Simulation summary

monoclinic InAgBa₂ (space group P2₁/m) / r2SCAN / enthalpy of formation -0.39 eV atom⁻¹
rhombohedral Co₃FeHf₂ (space group R3̄m) / r2SCAN / average Bader volume per Hf atom 13.8 Å3 / average Bader volume per Fe atom 13.3 Å3 / average Bader volume per Co atom 14.1 Å3